formula	space group	system	method	remark	electron effective mass [m_e]	observed
ordered W₀.₂₅Mo₀.₇₅Se₂	#187	(0001) plane strained biaxially by -1%	HSE06+D3	-	0.48	-
CsBiS2	R3m	-	HSE	-	0.25	-
okayamalite (B₂Ca₂O₇Si)	-	uniaxial [100] strain of +1%	GLLB-SC	-	0.56	-
C₂H₆S₂	#19	applied [100]–[010] shear of +4.5%	rVV10	doubtful: the result may have an error that comes from the set-up or the analysis	1.51	-
beta-tin selenide	-	(001) plane strained biaxially by +1.5%	AK13	-	0.25	-
Pb4SSe3	Cmmm	-	TM	doubtful	0.14	-
SSb₂Se₂	#160	-	HSE	-	0.21	-
LaAsO₄ (lanthanum arsenate)	#141	same cell size and shape as LaVO₄	GGA-PBEsol	-	0.54	-
AlPS₂Se₂	#1	-	LDA	-	0.65	-
Nb₂O₁₀TaV	#8	under 2 GPa pressure	GGA-PBEsol	doubtful	0.63	-
As₂Ca₂CsRb	#99	-	r²SCAN	-	0.25	-
C₁₄H₁₄N₄O₄	#2	(100) plane strained biaxially by +1.5%	rVV10	doubtful	4.50	-
S₂Se₄W₃	#156	uniaxial [112̄0] strain of +0.5%	HLE16	-	0.53	-
C₆H₆IP	#11	-	r²SCAN+D3(BJ)-ATM	-	1.34	-
beta-cristobalite silica	#122	applied [100]–[001] shear of +2.25%	LDA	-	1.33	SiO2 (amorphous): electron mass 0.5 m_e (film, tunnelling effective mass, thermally grown thin oxide, Fowler-Nordheim tunnelling)
Mn2RuC6As6	P-31m	-	WC	not the ground state	0.55	-
BiInS₃	#160	same cell size and shape as BiInSe₃	SCAN+rVV10	-	0.28	-
GaAlTe3	Cmc21	-	LDA	-	0.25	-
GaB2N2As	Fmm2	-	LAK	-	0.35	-
ClF₆Na	#166	-	GGA-PBEsol	doubtful	1.60	-
C₁₀H₄N₂S₂	#2	(010) plane strained biaxially by -0.5%	LDA	-	2.23	-
C₈H₁₈N₂O₄	#12	-	r²SCAN+D3(BJ)	-	2.13	-
C₄H₁₂F₄O₂Se₂Sn₂	#2	under 1.5 GPa pressure	PBEsol+D3(BJ)	-	1.55	-
FeRb₂Se₂	#72	-	HISS	doubtful: it relaxed to a cell whose proportions differ from the given one's by over 8%	0.32	-
HgMg₂Te₄Zn	#8	-	vdW-DF-cx	-	0.10	-
Rb4AuH3	Fmmm	-	GGA-PBEsol	doubtful	0.37	-
SrAg2S2	I41/amd	+1.5% uniaxial strain along [100]	GGA-PBEsol	-	0.24	-
AgMnNaTe₂	#8	under 0.5 GPa pressure	GGA-PBEsol	doubtful	2.26	-
C₃I₃Sb₃	#167	under 3 GPa pressure	HSE06+D3	-	0.52	-
TaF₅ (tantalum pentafluoride)	#85	same cell size and shape as VF₅	r²SCAN+D3(BJ)	-	2.79	-
LiO₆Ti₂Y	#146	-	GGA-PBEsol	doubtful	2.55	-
ordered Al₀.₅Ga₀.₅Te	#8	-	TASK	doubtful	0.34	-